DFT results

β-Si₃N₄ (0001) surface with NH₂ and NH densities of 6.0 and 6.0 nm⁻², respectively, reaction Hf-N-H* + SiH2I2 → Hf-N-SiH2I* + HI (next cycle's ligand exchange; following N-H* + HfCl4 → N-HfCl3* + HCl and then N-HfCl3* + NH3 → N-HfCl2(NH2)* + HCl and then N-HfCl2(NH2)* + NH3 → N-HfCl(NH2)2* + HCl and then N-HfCl(NH2)2* + NH3 → N-Hf(NH2)3* + HCl; the grafted Hf is bonded to one N and two NH2 of the surface), surface cell area 1.50 nm² by transition-state theory on ωB97M-V//r2SCAN+rVV10 (remark: r2SCAN+rVV10 missed its lab check on barriers; a higher saddle may lie on the way) → lg(k/s⁻¹), adsorbed state → TS, at 100 °C -8.8, lg(k/s⁻¹), adsorbed state → TS, at 200 °C -4.2, lg(k/s⁻¹), adsorbed state → TS, at 300 °C -1.2, lg(k/s⁻¹), adsorbed state → TS, at 400 °C 0.8
hydroxylated (101) surface of α-cristobalite SiO₂, 4.9 OH nm⁻², all single silanols, reaction O-Mo(NtBu)2(NMe2)* → O-MoH(NtBu)2* + MeN=CH2 (β-hydride elimination; following O-H* + Mo(NtBu)2(NMe2)2 → O-Mo(NtBu)2(NMe2)* + HNMe2; the grafted Mo is bonded to one O of the surface), surface cell area 1.63 nm² by transition-state theory on HSE06-D3(BJ)//r2SCAN+rVV10 (remark: not checked against measurements; the products lie above the transition state) → log10 of the rate constant in s⁻¹ at 100 °C -17.3, log10 of the rate constant in s⁻¹ at 200 °C -11.0, log10 of the rate constant in s⁻¹ at 300 °C -6.8, log10 of the rate constant in s⁻¹ at 400 °C -3.9
Si(100)-(2×1), with one H on each dimer atom, etch step (*Si)2(*SiH)GeF + HF(g) + H2O(g) → (*Si)2GeF2 + *SiH2 + H2O(g) (HF breaking the Ge-Si dimer bond, with H2O as the proton's relay; Ge in place of the reacting Si atom), 1.18 nm² cell by transition-state theory on ωB97M-V//r2SCAN+rVV10 (remark: r2SCAN+rVV10 missed its lab check on barriers) → log10 of the rate coefficient in s⁻¹ for crossing the activation barrier from the adsorbed state, 25 °C -15.6, log10 of the rate coefficient in s⁻¹ for crossing the activation barrier from the adsorbed state, 250 °C -3.9, log10 of the rate coefficient in s⁻¹ for crossing the activation barrier from the adsorbed state, 600 °C 2.3
otherwise H-covered 4H-SiC(000-1) with bilayer steps, reaction PH2* → PH* + H* (decomposition of an adsorbed fragment; the group's H moves to a surface Si atom that is two bonds from its site) at two neighbouring atoms of a step's edge (Si-PH2 and bare Si), 2.62 nm² cell by transition-state theory on HSE06-D3(BJ)//r2SCAN+rVV10 (remark: r2SCAN+rVV10 missed its lab check on barriers) → log10 of the rate constant in s⁻¹ at 1100 °C 11.6, log10 of the rate constant in s⁻¹ at 1350 °C 11.8, log10 of the rate constant in s⁻¹ at 1600 °C 12.0
clean silicon (001) 2×1 surface under an equibiaxial in-plane strain of +3.0%, reaction P (adatom) + Si (top layer) → P (top layer) + Si (adatom) (an adatom's exchange into the top layer), surface cell area 2.51 nm² by transition-state theory on r2SCAN+rVV10 (remark: not checked against measurements; a bare dimer is flat rather than buckled in some state; a structure isn't fully relaxed; its electronic state is in doubt; on this stretched face a flat dimer may be lower) → log10 of the rate constant in s⁻¹ at 400 °C 5.1, log10 of the rate constant in s⁻¹ at 600 °C 6.9, log10 of the rate constant in s⁻¹ at 800 °C 8.1, log10 of the rate constant in s⁻¹ at 1000 °C 8.9
Nb(110) with 7.3 F per nm² on its terrace, etch step *NbOF + *F → NbOF2(g) (the Nb is an adatom, and takes F from the terrace), 1.23 nm² cell by transition-state theory on RPBE//r2SCAN+rVV10 (remark: not checked against measurements; the products lie above the transition state) → log10 of the rate constant for crossing the barrier (in s⁻¹) at 25 °C 1.3, log10 of the rate constant for crossing the barrier (in s⁻¹) at 250 °C 6.5, log10 of the rate constant for crossing the barrier (in s⁻¹) at 600 °C 9.2
Au(111) at a terrace loading of 5.2 Cl/nm², etch step *AuCl + *Cl → AuCl2(g) (the Au is an adatom, and takes Cl from the terrace), surface unit cell of 1.16 nm² by transition-state theory on r2SCAN+rVV10 (remark: not checked against measurements; the products lie above the transition state) → log10 of the rate constant for crossing the barrier (in s⁻¹) at 25 °C 9.2, log10 of the rate constant for crossing the barrier (in s⁻¹) at 250 °C 10.6, log10 of the rate constant for crossing the barrier (in s⁻¹) at 600 °C 11.3
clean Si(001)-2×1, with its top layer of Ge, reaction Sb (adatom) + Ge (top layer) → Sb (top layer) + Ge (adatom) (an adatom's exchange into the top layer), 2.36 nm² cell by transition-state theory on r2SCAN+rVV10 (remark: not checked against measurements) → log10 of the rate constant in s⁻¹ at 400 °C 5.9, log10 of the rate constant in s⁻¹ at 600 °C 7.5, log10 of the rate constant in s⁻¹ at 800 °C 8.5, log10 of the rate constant in s⁻¹ at 1000 °C 9.2
aminated m-HfO₂(001) with 3.8 bridging NH₂ and 3.8 bridging OH per nm², etch step *Hf + *OH + HF(g) + H2O(g) → *Hf-F + H2O(g) + H2O(g) (HF turning OH into H2O, with H2O as the proton's relay), surface unit cell of 1.06 nm² by transition-state theory on HSE06-D3(BJ)//r2SCAN+rVV10 (remark: not checked against measurements; a barrierless path may exist; the products lie above the transition state; the surface is metastable, as it has a lower form) → log10 of the rate coefficient in s⁻¹ for crossing the activation barrier from the adsorbed state, 25 °C 11.7, log10 of the rate coefficient in s⁻¹ for crossing the activation barrier from the adsorbed state, 250 °C 11.9, log10 of the rate coefficient in s⁻¹ for crossing the activation barrier from the adsorbed state, 600 °C 12.0
clean GaP (110) facet, reaction Bi (adatom) + P (top layer) → Bi (top layer) + P (adatom) (an adatom's exchange into the top layer), surface cell area 1.25 nm² by transition-state theory on rev-vdW-DF2//r2SCAN+rVV10 (remark: not checked against measurements; a lower path may exist) → log10 of the rate constant in s⁻¹ at 400 °C -0.6, log10 of the rate constant in s⁻¹ at 550 °C 1.8, log10 of the rate constant in s⁻¹ at 700 °C 3.5
hydrogen-passivated germanium (001) surface with 2×1 periodicity, reaction Sn (second layer) + Ge (top layer) → Sn (top layer) + Ge (second layer) (direct exchange between the top two layers; the two bonded atoms swap places directly, with no adatom or vacancy to help), surface cell area 2.56 nm² by transition-state theory on r2SCAN+rVV10 (remark: not checked against measurements) → log10 of the rate constant in s⁻¹ at 300 °C -9.3, log10 of the rate constant in s⁻¹ at 400 °C -5.8, log10 of the rate constant in s⁻¹ at 500 °C -3.2
clean Si(001)-2×1, with one Sn atom in the nearest like top site that isn't bonded to the site, reaction SiH3CH3(g) → SiH2CH3* + H* (dissociative adsorption) at the two atoms of one dimer (bare Si and bare Si), 2.36 nm² cell by transition-state theory on HSE06-D3(BJ)//r2SCAN+rVV10 (remark: r2SCAN+rVV10 missed its lab check on barriers) → lg(k/s⁻¹), adsorbed state → TS, at 800 °C 10.4, lg(k/s⁻¹), adsorbed state → TS, at 1000 °C 10.7
bare α-Al2O3(0001), reaction HfCl4 → HfCl3* + Cl* (dissociative adsorption), 1.37 nm² cell by transition-state theory on HSE06-D3(BJ)//r2SCAN+rVV10 (remark: r2SCAN+rVV10 missed its lab check on barriers) → lg(k/s⁻¹), adsorbed state → TS, at 100 °C 8.5, lg(k/s⁻¹), adsorbed state → TS, at 200 °C 9.4, lg(k/s⁻¹), adsorbed state → TS, at 300 °C 10.0, lg(k/s⁻¹), adsorbed state → TS, at 400 °C 10.5
clean tungsten (110) surface, reaction BH3 → BH2* + H* (dissociative adsorption), surface cell area 1.13 nm² by transition-state theory on RPBE//r2SCAN+rVV10 (remark: r2SCAN+rVV10 missed its lab check on barriers) → lg(k/s⁻¹), adsorbed state → TS, at 100 °C 10.1, lg(k/s⁻¹), adsorbed state → TS, at 200 °C 10.9, lg(k/s⁻¹), adsorbed state → TS, at 300 °C 11.4, lg(k/s⁻¹), adsorbed state → TS, at 400 °C 11.8
chlorine-passivated germanium (001) surface with 2×1 periodicity, reaction C (second layer) + Ge (top layer) → C (top layer) + Ge (second layer) (direct exchange between the top two layers; the two bonded atoms swap places directly, with no adatom or vacancy to help), surface cell area 2.56 nm² by transition-state theory on r2SCAN+rVV10 (remark: not checked against measurements) → log10 of the rate constant in s⁻¹ at 300 °C -9.2, log10 of the rate constant in s⁻¹ at 400 °C -5.8, log10 of the rate constant in s⁻¹ at 500 °C -3.3
otherwise H-covered Si(001)-2×1, with one As atom in the nearest like top site that isn't bonded to the site, reaction SiH2Cl2(g) → SiH2Cl* + Cl* (dissociative adsorption) at the two atoms of one dimer (bare Si and bare Si), no H on As, 2.36 nm² cell by transition-state theory on rev-vdW-DF2//r2SCAN+rVV10 (remark: r2SCAN+rVV10 missed its lab check on barriers) → lg(k/s⁻¹), adsorbed state → TS, at 800 °C 11.4, lg(k/s⁻¹), adsorbed state → TS, at 1000 °C 11.5
(NH₂ + H)/AlN(101̄0) at a coverage of one NH₂ on each surface Al and one H on each surface N, reaction N-AlMe(OiPr)* + N → N-Al(OiPr)(CH2)* + NH (hydrogen abstraction by a radical; following N-H* + AlMe2(OiPr) → N-AlMe(OiPr)* + CH4; the grafted Al is bonded to one N and one NH2 of the surface), 0.93 nm² surface cell by transition-state theory on r2SCAN+rVV10 (remark: not checked against measurements; the products lie above the transition state) → log10(kf/s⁻¹) at 300 °C starting from the adsorbed pre-reaction complex 7.3
hydroxylated (0001) surface of wurtzite-type ZnO, bearing 5.6 bridging OH groups per square nanometre, reaction O-H* + InMe3 → O-InMe2* + CH4 (first ligand exchange), surface cell area 1.08 nm² by transition-state theory on r2SCAN+rVV10 (remark: this method missed its lab check on barriers; the polar slab has an unscreened field) → lg(k/s⁻¹), adsorbed state → TS, at 100 °C 3.7, lg(k/s⁻¹), adsorbed state → TS, at 200 °C 5.6, lg(k/s⁻¹), adsorbed state → TS, at 300 °C 6.9, lg(k/s⁻¹), adsorbed state → TS, at 400 °C 7.8
Mo(110) with 3.6 Cl per nm² on its terrace, etch step *MoOCl2 + *Cl → MoOCl3(g) (the Mo is an adatom, and takes Cl from the terrace), 1.12 nm² cell by transition-state theory on rev-vdW-DF2//r2SCAN+rVV10 (remark: not checked against measurements; a higher saddle may lie on the way; the products lie above the transition state; the saddle may be that of another motion) → log10 of the rate constant for crossing the barrier (in s⁻¹) at 25 °C -0.4, log10 of the rate constant for crossing the barrier (in s⁻¹) at 250 °C 5.0, log10 of the rate constant for crossing the barrier (in s⁻¹) at 600 °C 7.9
clean silicon (001) 2×1 surface under an equibiaxial in-plane strain of +1.5%, reaction In (second layer) + Si (top layer) → In (top layer) + Si (second layer) (direct exchange between the top two layers; the two bonded atoms swap places directly, with no adatom or vacancy to help), surface cell area 2.44 nm² by transition-state theory on r2SCAN+rVV10 (remark: not checked against measurements) → log10 of the rate constant in s⁻¹ at 400 °C 4.2, log10 of the rate constant in s⁻¹ at 600 °C 6.3, log10 of the rate constant in s⁻¹ at 800 °C 7.6, log10 of the rate constant in s⁻¹ at 1000 °C 8.5
clean (101̄0)-oriented GaN with a lone scandium atom in the closest of the like top-layer sites not bonded to the reaction site, reaction NH3(g) → NH2* + H* (dissociative adsorption; NH2 goes to the Ga atom and H to the N atom) at two bonded surface atoms (bare Ga and bare N), surface cell area 1.32 nm² by transition-state theory on ωB97M-V//r2SCAN+rVV10 (remark: r2SCAN+rVV10 missed its lab check on barriers; the adsorbed state is at another site) → lg(k/s⁻¹), adsorbed state → TS, at 700 °C 8.7, lg(k/s⁻¹), adsorbed state → TS, at 900 °C 9.5, lg(k/s⁻¹), adsorbed state → TS, at 1100 °C 10.1
(2×1)-reconstructed Ge(100) surface with each dimer atom capped by a single H, etch step (*Ge)2(*GeH)GeF + HF(g) + HF(g) → (*Ge)2GeF2 + *GeH2 + HF(g) (HF breaking the Ge-Ge dimer bond, with a second HF as the proton's relay), 1.28 nm² supercell by transition-state theory on r2SCAN+rVV10 (remark: this method missed its lab check on barriers; a higher saddle may lie on the way) → log₁₀[k(25 °C)/s⁻¹] for reaction from the adsorbed complex -13.3, log₁₀[k(250 °C)/s⁻¹] for reaction from the adsorbed complex -2.3, log₁₀[k(600 °C)/s⁻¹] for reaction from the adsorbed complex 3.6
clean rhodium (111) surface, reaction BCl3 → BCl2* + Cl* (dissociative adsorption), surface cell area 0.99 nm² by transition-state theory on r2SCAN+rVV10 (remark: this method missed its lab check on barriers; r2SCAN+rVV10's magnetism here may be an artefact) → lg(k/s⁻¹), adsorbed state → TS, at 100 °C 11.9
hydroxylated β-Ga₂O₃ substrate, (010) face, OH site density 5.8 nm^-2 (terminal) and 5.8 nm^-2 (bridging), reaction O-H* + InCp → O-In* + CpH (first ligand exchange), surface cell area 1.37 nm² by transition-state theory on HSE06-D3(BJ)//r2SCAN+rVV10 (remark: r2SCAN+rVV10 missed its lab check on barriers) → lg(k/s⁻¹), adsorbed state → TS, at 300 °C 8.3, lg(k/s⁻¹), adsorbed state → TS, at 400 °C 9.0
GaN(0001), with OH on three in four of the top Ga atoms and H2O on the rest, etch step *Ga + *OH + HF(g) + H2O(g) → *Ga-F + H2O(g) + H2O(g) (HF turning OH into H2O, with H2O as the proton's relay), 1.05 nm² cell by transition-state theory on ωB97M-V//r2SCAN+rVV10 (remark: not checked against measurements; a barrierless path may exist; a lower path may exist; other bonds change too; the polar slab has an unscreened field; the products lie above the transition state; the surface is metastable, as it has a lower form) → log10 of the rate coefficient in s⁻¹ for crossing the activation barrier from the adsorbed state, 25 °C 3.8, log10 of the rate coefficient in s⁻¹ for crossing the activation barrier from the adsorbed state, 250 °C 7.8, log10 of the rate coefficient in s⁻¹ for crossing the activation barrier from the adsorbed state, 600 °C 9.9
otherwise clean Si(001)-2×1, with one Ga atom in the nearest like top site that isn't bonded to the site, reaction H* + H* → H2(g) (recombinative desorption) at neighbouring atoms of two dimers in one row (Si-H and Si-H), 2.36 nm² cell by transition-state theory on RPBE//r2SCAN+rVV10 (remark: r2SCAN+rVV10 missed its lab check on barriers; a bare dimer is flat rather than buckled in some state) → log10 of the rate constant in s⁻¹ at 400 °C -0.8, log10 of the rate constant in s⁻¹ at 600 °C 2.6, log10 of the rate constant in s⁻¹ at 800 °C 4.8, log10 of the rate constant in s⁻¹ at 1000 °C 6.3
otherwise clean Si₀.₅Ge₀.₅(001)-2×1 with its in-plane lattice constant fixed to that of Si (strain −2.0%), reaction H* + H* → H2(g) (recombinative desorption) at neighbouring atoms of two dimers in one row (Si-H and Ge-H), surface cell area 2.36 nm² by transition-state theory on RPBE//r2SCAN+rVV10 (remark: r2SCAN+rVV10 missed its lab check on barriers; a higher saddle may lie on the way; one random arrangement of the alloy) → log10 of the rate constant in s⁻¹ at 400 °C 1.2, log10 of the rate constant in s⁻¹ at 600 °C 4.2, log10 of the rate constant in s⁻¹ at 800 °C 6.1, log10 of the rate constant in s⁻¹ at 1000 °C 7.4
clean InP (110) facet, reaction Al (adatom) + In (top layer) → Al (top layer) + In (adatom) (an adatom's exchange into the top layer), surface cell area 1.47 nm² by transition-state theory on rev-vdW-DF2//r2SCAN+rVV10 (remark: not checked against measurements; its electronic state is in doubt) → log10 of the rate constant in s⁻¹ at 400 °C 7.3, log10 of the rate constant in s⁻¹ at 550 °C 8.3, log10 of the rate constant in s⁻¹ at 700 °C 9.0
bare Ir(111), reaction Me* + H* → CH4 (ligand's removal by adsorbed hydrogen; following CH4 → Me* + H*), 1.02 nm² cell by transition-state theory on r2SCAN+rVV10 (remark: not checked against measurements) → log10 of the rate constant in s⁻¹ at 100 °C 4.4, log10 of the rate constant in s⁻¹ at 200 °C 6.4, log10 of the rate constant in s⁻¹ at 300 °C 7.6, log10 of the rate constant in s⁻¹ at 400 °C 8.5
RuAl(110) with 9.0 F per nm² on the terrace, etch step *AlF + *F → AlF2(g) (the Al is an adatom, and takes F from the terrace), surface unit cell of 1.00 nm² by transition-state theory on rev-vdW-DF2//r2SCAN+rVV10 (remark: not checked against measurements; its electronic state is in doubt; r2SCAN+rVV10's magnetism here may be an artefact; the products lie above the transition state) → log10 of the barrier-crossing rate constant in s⁻¹ from the initial state, 25 °C 11.6, log10 of the barrier-crossing rate constant in s⁻¹ from the initial state, 250 °C 12.1, log10 of the barrier-crossing rate constant in s⁻¹ from the initial state, 600 °C 12.3
uncovered monoclinic ZrO₂ (1̄11), ligand transfer O* + NbCl5 → O-NbCl4* + Cl*, which hands Cl to a top Zr atom (originally bonded to 6 O), surface unit cell of 1.33 nm² by transition-state theory on rev-vdW-DF2//r2SCAN+rVV10 (remark: not checked against measurements; a higher saddle may lie on the way) → log10 of the rate coefficient in s⁻¹ for crossing the activation barrier from the adsorbed state, 150 °C 7.8, log10 of the rate coefficient in s⁻¹ for crossing the activation barrier from the adsorbed state, 250 °C 8.7, log10 of the rate coefficient in s⁻¹ for crossing the activation barrier from the adsorbed state, 350 °C 9.3
ScF₃(100) at its fivefold site, ligand transfer F* + BCl3 → Cl* + BFCl2, which hands Cl to a top Sc atom (originally bonded to 5 F), surface unit cell of 1.62 nm² by transition-state theory on HSE06-D3(BJ)//r2SCAN+rVV10 (remark: r2SCAN+rVV10 missed its lab check on barriers; a higher saddle may lie on the way; a lower path may exist; the products lie above the transition state; the saddle covers only a later part of the step) → log10 of the rate coefficient in s⁻¹ for crossing the activation barrier from the adsorbed state, 150 °C 9.3, log10 of the rate coefficient in s⁻¹ for crossing the activation barrier from the adsorbed state, 250 °C 10.0, log10 of the rate coefficient in s⁻¹ for crossing the activation barrier from the adsorbed state, 350 °C 10.5